DFT results

## dried amorphous SiO2 substrate with exposed, strained silicon sites and 1.4 × 10¹⁴ free OH groups per cm², O atom (bonded to C and Si, and to Si of the surface; O-C 1.44 Å, O-Si 1.92 Å, O-surface Si 1.75 Å) of intact adsorbed Si(nPr)(OMe)3, coverage 0.69 per nm²
r²SCAN ΔSCF on r²SCAN+rVV10 geometries results
remark: its lab check passed, but had no case like this; one small patch, and a learned potential made the glass; the surface is metastable, as it has a lower form
core-level O 1s binding energy (from the vacuum level of the adsorbate-free surface, calibrated to one measured line): 539.43 eV
core-level O 1s binding-energy shift (relative to the substrate's own line): 1.26 eV
initial-state part of the O 1s shift (relative to the substrate's own line): 1.50 eV
final-state (screening) part of the O 1s shift (relative to the substrate's own line): -0.24 eV